crystal & space group & case & method & average nearest-neighbor outward relaxation at the defect site [angstrom] & greatest distance moved by any host atom [angstrom] \\
\hline
ordered Zr$_{0.5}$Ti$_{0.5}$Si$_{2}$ & F222 & neutral Si vacancy (V$_{Si}$) (next to 9 Si, 3 Ti and 2 Zr), supercell size: 36 atoms & PBE & -0.064 & 0.928 \\
GaNbC$_{2}$ & P6$_{3}$mc & neutral C vacancy (V$_{C}$) (next to 3 Ga and 1 Nb), supercell size: 32 atoms & PBEsol & -0.029 & 0.111 \\
Fe$_{3}$CoPtNi & P3m1 & neutral Co-on-Fe antisite defect (Co$_{Fe}$) (next to 3 Co, 6 Fe, 3 Ni and 2 Pt), supercell size: 36 atoms & LDA & -0.002 & 0.015 \\
ordered Hf$_{0.25}$Zr$_{0.75}$N & P$\bar{1}$ & neutral N vacancy (V$_{N}$) (next to 1 Hf and 5 Zr), supercell size: 32 atoms & PBEsol & 0.060 & 0.078 \\